With r2SCAN on r2SCAN+rVV10 geometries, we obtain for an In atom (in CH3In; bonded to C, and to 2 Si of the surface) of reacted InMe3 (split into CH3In (on Si) and 2 × CH3 (on Si)) on Si(111)-2×2 with adatoms plus rest atoms, clean (coverage 0.65 per nm²) (remark: the real surface's full reconstruction is left out; other products may be lower) a Bader charge of In (ground state) of 0.64 e, a Bader charge of In (with the core hole, counting its charge) of 0.71 e and an adsorbate's gain of Bader electrons with the core hole (which overstates the charge transfer) of 0.78.
With r2SCAN on r2SCAN+rVV10 geometries, we obtain for an In atom (bonded to 2 C and O, and to O of the surface) of intact adsorbed InMe2(OiPr) on hydroxylated α-cristobalite SiO$_2$(101) (single silanols, 4.9 OH/nm²) (coverage 0.61 per nm²) (remark: at best metastable, as a reacted form is lower) a Bader charge of In (ground state) of 1.39 e, a Bader charge of In (with the core hole, counting its charge) of 1.79 e and an adsorbate's gain of Bader electrons with the core hole (which overstates the charge transfer) of 0.11.
Calculations on indium diffusing by the vacancy mechanism in trigonal Nb$_2$N (P-31m, no. 162) (on Nb's site, paired with a vacancy of Nb) with DFT-r2SCAN yield a Bader charge of In (at the transition state) of 0.11 e, a magnetic moment of In (at the transition state) of 0 μB, a relaxation volume (at the transition state) of 2.8 Å³, a shortest In-N distance (at the transition state) of 2.31 Å and a shortest In-Nb distance (at the transition state) of 2.78 Å.
Calculations on indium diffusing by the vacancy mechanism in hexagonal TaSi$_2$ (P6$_2$22, no. 180) (on Si's site, paired with a vacancy of Si) with DFT-r2SCAN yield a Bader charge of In (in the lowest state) of 0.06 e, a magnetic moment of In (in the lowest state) of 0 μB, a relaxation volume (in the lowest state) of 7.9 Å³, a shortest In-Si distance (in the lowest state) of 2.59 Å and a shortest In-Ta distance (in the lowest state) of 2.75 Å.
Calculations on indium diffusing by the vacancy mechanism in hexagonal MoC (P-6m2, no. 187) (on Mo's site, paired with a vacancy of Mo) with DFT-r2SCAN yield a Bader charge of In (in the lowest state) of 0.74 e, a magnetic moment of In (in the lowest state) of 0 μB, a relaxation volume (in the lowest state) of 0.1 Å³, a shortest In-C distance (in the lowest state) of 2.34 Å and a shortest In-Mo distance (in the lowest state) of 2.75 Å.
Calculations on indium interstitial in amorphous Zr$_2$Al$_2$O$_7$ (charge +2, mean over cells' lowest sites) with DFT-r2SCAN (remark: a learned potential made the glass) yield a Bader charge of In of 1.47 e and a net spin moment of 1 μB.
Calculations on an In atom (in C2H6In; bonded to 2 C, and to Ge of the surface) of reacted InMe3 (split into C2H6In (on Ge) and CH3 (on Ge)) on Ge(100)-(2×1), with one H on each dimer atom (coverage 0.78 per nm²) with r2SCAN on r2SCAN+rVV10 geometries (remark: other products may be lower) yield a Bader charge of In (ground state) of 1.01 e, a Bader charge of In (with the core hole, counting its charge) of 1.22 e and an adsorbate's gain of Bader electrons with the core hole (which overstates the charge transfer) of 0.52.
With DFT-r2SCAN, we obtain for In migration by the vacancy mechanism in MoN (Pnma) (on Mo's site, paired with a vacancy of Mo, axes b < c < a) (remark: a structure wasn't relaxed in its final electronic state) a Bader charge of In (in the lowest state) of 1.64 e, a magnetic moment of In (in the lowest state) of 0 μB, a relaxation volume (in the lowest state) of 0.3 Å³ and a shortest In-N distance (in the lowest state) of 2.15 Å.
Calculations on an indium atom occupying an aluminum lattice site in cubic AlMo$_3$ (Pm-3n, no. 223) with DFT-r2SCAN yield a Bader charge of In of -0.21 e, a magnetic moment of In of 0 μB, a relaxation volume of 5.6 Å³ and a shortest In-Mo distance of 2.82 Å.
With r2SCAN on r2SCAN+rVV10 geometries, we obtain for a surface In atom (bonded to 5 O, and to O of the adsorbate; 1.1 Å below the adsorbate-free surface's top heavy atom) beside intact adsorbed MoO2Cl2 on bare bixbyite In2O3(111) (coverage 0.56 per nm²) (remark: at best metastable, as a reacted form is lower) a Bader charge of In (ground state) of 1.94 e and a Bader charge of In (with the core hole, counting its charge) of 2.37 e.
With DFT-r2SCAN, we obtain for a cadmium atom occupying an indium lattice site paired with a phosphorus vacancy in InP (charge +2, atom: In with 3 P at 2.49 to 2.50 Å, 3.1 Å from the defect) a Bader charge of In (ground state) of 0.76 e and a change in the Bader charge of In (from the perfect crystal) of -0.06 e.
With DFT-r2SCAN, we obtain for indium diffusing by the vacancy mechanism in tetragonal Nb$_4$N$_3$ (I4/mmm, no. 139) (on Nb's site, paired with a vacancy of Nb) a Bader charge of In (in the lowest state) of 0.17 e, a magnetic moment of In (in the lowest state) of 0 μB, a relaxation volume (in the lowest state) of -0.3 Å³, a shortest In-N distance (in the lowest state) of 2.73 Å and a shortest In-Nb distance (in the lowest state) of 2.80 Å.